{"compound": "Cu1 F4 Mn1", "space_group": "Cmmm", "method": "GGA-PBEsol", "magnetization M [μB/atom]": 0.67}
{"compound": "Ca5 Mn4 O15 Ti1", "space_group": "Pmm2", "method": "PBE+U", "E_f [eV atom⁻¹]": -2.65}
{"compound": "InF3", "space_group": "R-3c", "method": "HSE", "calculated min. direct gap [eV]": 6.410, "measured": "band gap 8.2 eV"}
{"compound": "Al1 Fe1 Ho1 Pr3", "space_group": "F4̄3m", "method": "GGA-PBE", "volume [Å³/atom]": 26.4}
{"compound": "Mo2 S3 Se1", "system": "sheet, uniaxially strained by +1.5% along a shortest lattice vector, transverse dimensions unchanged", "method": "SCAN", "average electron effective mass [m₀]": 0.43}
{"compound": "Mo1 Re1 Te4", "space_group": "P6̄m2", "method": "rVV10", "E_f [eV atom⁻¹]": 0.05}
{"compound": "C3 Si1", "space_group": "P4̄m2", "method": "LDA", "remark": "without LO-TO splitting", "highest optical phonon frequency at Γ [1/cm]": 1062}
{"compound": "Ga1 In1 S1 Se1", "space_group": "P6̄m2", "system": "under biaxial strain of -1.5% in the (0001) plane", "method": "optB88-vdW", "calculated bandgap [eV]": 0.85}
{"compound": "Sb1 Se5 Ta1", "space_group": "I4mm", "method": "GGA-PBEsol", "E_f [eV atom⁻¹]": 0.13}
{"compound": "Nb2S5", "space_group": "Pmm2", "method": "MACE-MPA-0 (machine-learned potential)", "remark": "without LO-TO splitting", "highest optical phonon frequency at Γ [1/cm]": 370}
{"compound": "Cd1 Mg2 Pt1", "space_group": "P6₃/mmc", "method": "GGA-PBEsol", "mass per unit volume [g/cm³]": 7.688, "mean nearest-neighbour distance [angstrom]": 2.692, "a-axis length [angstrom]": 4.657, "length of lattice vector c [angstrom]": 8.190, "Cd-site bond length averaged over the 3 nearest neighbours [angstrom]": 2.689}
{"compound": "Al1 Cu2 La1 O4", "space_group": "C2/m", "system": "5 GPa", "method": "GGA-PBEsol", "average electron effective mass [m₀]": 0.52}